Calculated properties

otherwise hydrogen-covered silicon (110) face, band of the Ge-H stretch of GeH bonded to Ge and two Si (one mode per cell) at the reacting site after the step SiH4(g) → SiH3* + H* (at two bonded surface atoms (bare Ge and bare Ge)), in-plane cell area of 1.3 nm² by PBEsol (remark: the product may have lower forms) -> harmonic wavenumber 1997 cm^-1